DFT results

| Compound | Symmetry | System | Method | Result |
|---|---|---|---|---|
| Fe₂HfSr₃O₉ | P3̄m1, trigonal | - | DFT (r2SCAN) | mean density of states in a window of roughly ±0.4 eV centred on EF 0.090 states/eV per atom; DOS spin polarization near EF 68.66 %; highest spin magnetic moment among all atomic sites 3.441 Bohr magnetons |
| (100)-oriented Ag₂Pd₅Zr surface | I4/mmm, tetragonal | film thickness 4.0 Å | EAM (force field) | surface formation energy 1.53 J/m^2 |